Simulation summary

Task: estimate the RPBE//rev-vdW-DF2 result for the reaction Ni(Me-amd)2* → Ni(CH3NC(CH3)NCH2)(Me-amd)* + H* on Ni/Si-terminated NiSi(111) (Me-amd: N,N'-dimethylacetamidinate) (remark: this method puts whole depositions too far uphill).
Answer: reaction energy with each species adsorbed separately -1.09 eV

Q: What does r2SCAN+rVV10//rev-vdW-DF2 give for the reaction H2O* + Br* → HBr* + OH* on Mo(321) (remark: not checked against measurements)?
A: The reaction energy with each species adsorbed separately is 1.08 eV.

Q: What does r2SCAN+rVV10//rev-vdW-DF2 give for CHOH* → CH* + OH* on Ru(10$\bar{1}$1) (remark: not checked against measurements)?
A: The reaction energy with each species adsorbed separately is -1.94 eV.

Task: estimate the optB88-vdW//rev-vdW-DF2 result for the reaction Al(C2H5)2Cl* → Al(C2H5)2* + Cl* on Al-terminated RuAl(100) (remark: this method puts whole depositions too far uphill).
Answer: reaction energy with each species adsorbed separately 0.53 eV

Task: estimate the ωB97M-V//r2SCAN+rVV10 result for the reaction O-H* + MoO2Cl2 → O-MoOCl2(OH)* on a-HfO$_2$ with a surface OH coverage of 6.7 per nm² (1.19 nm² cell) (remark: not checked against measurements; one patch of a glass that a learned potential made).
Answer: reaction energy before product desorption, relative to the separated reactants -1.56 eV

Q: What does ωB97M-V//r2SCAN+rVV10 give for the reaction O-[C6H15Si]* + Hf(NMe2)4 → O-Hf(NMe2)3* + [C6H15Si]NMe2 (Hf(NMe2)4 = tetrakis(dimethylamido)hafnium) at a full inhibitor layer of butyl(dimethylamino)dimethylsilane (bound by SiMe2(nBu)(NMe2) + H* → SiC6H15* + C2H7N; 2.1 per nm²) on a-SiO$_2$ with a surface OH coverage of 4.1 per nm² (1.45 nm² cell) (remark: not checked against measurements; one patch of a glass that a learned potential made; the slab has a lower form)?
A: The reaction energy before product desorption, relative to the separated reactants is 0.19 eV.

Task: estimate the RPBE//rev-vdW-DF2 result for CH$_3$CO(ads) → CH$_3$C(ads) + O(ads) on the Rh(211) surface (remark: not checked against measurements).
Answer: reaction energy with each species adsorbed separately -0.05 eV

Task: estimate the optB88-vdW//rev-vdW-DF2 result for the reaction W((CH3)3CN)2(N(CH3)2)2* → W(CH3C(CH2)(CH3)N)((CH3)3CN)(N(CH3)2)2* + H* on W(110) (remark: this method puts whole depositions too far uphill).
Answer: reaction energy with each species adsorbed separately -0.56 eV

Q: What does rev-vdW-DF2 on r2SCAN+rVV10 geometries give for the reaction B-C + H2 → B-H + H-C of one molecule with one B-C bond in amorphous SiBCN (hydrogen content 8 at.%, cell composition Si$_{28}$B$_{24}$N$_{54}$C$_8$H$_{10}$) (at one 1.42 Å bond picked for a low product, with the attacked B bonded to 1 N and 1 C, and the leaving C to 1 B and 2 Si at angles of 117° and 125° to the bond) (remark: the same calculation in r2SCAN+rVV10 missed its lab check on reaction energies; the glass is a bond-switching model; other bonds change too; this glass's gap and easiest reactions may be those of defects; the attacked bond doesn't fully break)?
A: The energy of the product minus that of the free molecule plus the empty glass is -1.32 eV.

Task: estimate the optB88-vdW//rev-vdW-DF2 result for the dissociation of adsorbed Ti(NH$_2$)Br$_2$ into adsorbed Ti(NH$_2$)Br and Br on the N/Ti-terminated TiN(100) surface (remark: this method puts whole depositions too far uphill).
Answer: reaction energy with each species adsorbed separately 0.58 eV

Q: What does r2SCAN+rVV10 give for the reaction O-H* + WCl5 → O-WCl4* + HCl at a full inhibitor layer of acetic acid (bound by AcOH + OH* → C2H3O2* + H2O; 5.4 per nm²) on a-Al$_2$O$_3$ with a surface OH coverage of 7.2 per nm² (1.11 nm² cell) (remark: not checked against measurements; a surface atom is drawn up, over an unknown barrier; one patch of a glass that a learned potential made; other bonds change too; the reference layer relaxed to a lower form; the slab has a lower form)?
A: The overall reaction energy, separated reactants to separated products is 0.85 eV.

Q: What does r2SCAN+rVV10 give for the etch step (*Si)SiF3 + HCl(g) → *SiH + SiClF3(g) (HCl breaking the last Si-Si back bond; once the site has reacted with 2 F2) on slab of Si(111) whose top-layer atoms are each capped with one F (1.15 nm² cell) (remark: not checked against measurements; an adsorbed atom starts beneath the surface; may include the relief of strain in an etched pit; other bonds change too)?
A: The E(adsorbed products) − E(separated reactants) is -1.10 eV.

Q: What does r2SCAN+rVV10//rev-vdW-DF2 give for the reaction SiHF* → SiH* + F* on Si-terminated CoSi2(111) (remark: not checked against measurements)?
A: The reaction energy with each species adsorbed separately is 0.01 eV.

Q: What does optB88-vdW//rev-vdW-DF2 give for the reaction Ir(acac)(CO)2* + H* → Ir(CO)2* + Hacac* on Si-terminated IrSi(011) (axes b < a < c) (Hacac: acetylacetone (enol), acac: acetylacetonate) (remark: this method puts whole depositions too far uphill)?
A: The reaction energy with each species adsorbed separately is -0.82 eV.

Task: estimate the optB88-vdW//rev-vdW-DF2 result for the reaction AlFI3* → AlFI2* + I* on Al-terminated γ-TiAl(110) (remark: this method puts whole depositions too far uphill).
Answer: reaction energy with each species adsorbed separately -0.55 eV

Task: estimate the r2SCAN+rVV10 result for the reaction [C4H11O3Si]* + Mo(CO)6 → [C4H11O3Si]Mo(CO)5* + CO at a full inhibitor layer of butyltrihydroxysilane (bound by Si(nBu)(OH)3 + NH2* → SiC4H11O3* + NH3; 3.4 per nm²), less one molecule per cell, on amorphous Si3N4 with 4.3 NH2 and 4.3 NH per nm² (1.16 nm² cell) (remark: not checked against measurements; its edge-sharing tetrahedra may be unusually reactive; one patch of a glass that a learned potential made; the reference layer relaxed to a lower form; the separated products may be too high; the slab has a lower form).
Answer: overall reaction energy, separated reactants to separated products 0.33 eV

Task: estimate the rev-vdW-DF2 result for the elementary step SiCl(CH3)2* + * → SiClCH3* + CH3* on Cu(111) (remark: not checked against measurements).
Answer: reaction energy with each species adsorbed separately 0.87 eV

Q: What does rev-vdW-DF2//r2SCAN+rVV10 give for the reaction Mo(cht)(CO)3 → Mo(cht)(CO)2* + CO (Mo(cht)(CO)3 = tricarbonyl(cycloheptatriene)molybdenum) on a-MoO$_3$ with 4.1 OH/nm² (Mo native oxide model) (1.46 nm² cell) (remark: not checked against measurements; one patch of a glass that a learned potential made)?
A: The overall reaction energy, separated reactants to separated products is 0.17 eV.

Task: estimate the r2SCAN+rVV10//rev-vdW-DF2 result for the reaction Ta((CH3)3CN)(N(CH3)2)3* → Ta((CH3)3CN)(N(CH3)2)2* + N(CH3)2* on Si-terminated TaSi2(10-12) (remark: this method puts whole depositions too far uphill).
Answer: reaction energy with each species adsorbed separately -1.75 eV

Task: estimate the rev-vdW-DF2 result for the reaction Sc(CH3CH(CH2)CH3)I2* → Sc(CH3C(CH2)CH3)I2* + H* on Al/Sc-terminated Al3Sc(111) (remark: this method puts whole depositions too far uphill).
Answer: reaction energy with each species adsorbed separately 0.01 eV

Q: What does RPBE//rev-vdW-DF2 give for the reaction star-C4* → CCC* + C* on Al/Ir-terminated IrAl(110) (star-C4: three bare carbon atoms around a fourth) (remark: not checked against measurements)?
A: The reaction energy with each species adsorbed separately is -0.62 eV.

Task: estimate the rev-vdW-DF2 result for the reaction Ti(cyclo[CCHCHCHCHCH])* → Ti* + cyclo[CCHCHCHCHCH]* on Si-terminated C54-TiSi2(111) (remark: this method puts whole depositions too far uphill).
Answer: reaction energy with each species adsorbed separately 0.99 eV